Calculated properties

Calculations on an ultrathin sheet of HfSn₂Te₃S₂Se with r2SCAN meta-GGA (remark: doubtful: it includes the strain energy of another functional's geometry) yield an alloy formation energy referenced to the corresponding HfSn₂S₅Se and HfSn₂Te₅Se sheets of 23.32 meV per atom.
With PET-OMat-S (machine-learned potential), we obtain for a sheet of HfSn2TeS4Se an alloy formation energy referenced to the corresponding HfSn₂S₅Se and HfSn₂Te₅Se sheets of 5.230 meV per atom.